Simulation summary

According to a thermal average over PBEsol's bands (fitted to HSE06's), LiPN2 (I-42d) (carriers: holes) has a hole transport effective mass m*_σ from HSE06 bands of 1.254 m₀.
According to a thermal average over PBEsol's bands (fitted to HSE06's, with spin-orbit coupling), ZnBe3Se4 (I-42m) (carriers: holes) has a hole transport effective mass m*_σ from HSE06 bands of 0.637 m₀.
At the a thermal average over PBEsol's bands (fitted to HSE06's) level, SiC (Pbam) (carriers: holes) shows a hole transport effective mass m*_σ from HSE06 bands of 0.890 m₀.
According to a thermal average over PBEsol's bands (fitted to HSE06's, with spin-orbit coupling), ZrPtGe (F-43m) (carriers: holes) has a hole transport effective mass m*_σ from HSE06 bands of 0.709 m₀.
At the a thermal average over PBEsol's bands (fitted to HSE06's, with spin-orbit coupling) level, CuAlTe2 (I-42d) shows a hole transport effective mass m*_σ from HSE06 bands of 0.509 m₀.
At the a thermal average over PBEsol's bands (fitted to HSE06's, with spin-orbit coupling) level, AgAlTe2 (P-4m2) (carriers: holes) shows a hole transport effective mass m*_σ from HSE06 bands of 0.432 m₀.
At the a thermal average over PBEsol's bands (fitted to HSE06's, with spin-orbit coupling) level, cubic BAs (F-43m) shows a hole transport effective mass m*_σ from HSE06 bands of 0.348 m₀.
According to a thermal average over PBEsol's bands (fitted to HSE06's, with spin-orbit coupling), WTeSe (P63mc) (carriers: holes) has a hole transport effective mass m*_σ from HSE06 bands of 0.722 m₀.
According to a thermal average over PBEsol's bands (fitted to HSE06's, with spin-orbit coupling), HfOS (P213) (carriers: holes) has a hole transport effective mass m*_σ from HSE06 bands of 1.074 m₀.
According to a thermal average over PBEsol's bands (fitted to HSE06's), WSeS (P-3m1) has a hole transport effective mass m*_σ from HSE06 bands of 0.652 m₀.
At the a thermal average over PBEsol's bands (fitted to HSE06's) level, Ge3Ir2S3 (R-3) (carriers: holes) shows a hole transport effective mass m*_σ from HSE06 bands of 0.185 m₀.
According to a thermal average over PBEsol's bands (fitted to HSE06's, with spin-orbit coupling), CdAs2 (Pna21) (carriers: holes) has a hole transport effective mass m*_σ from HSE06 bands of 0.735 m₀.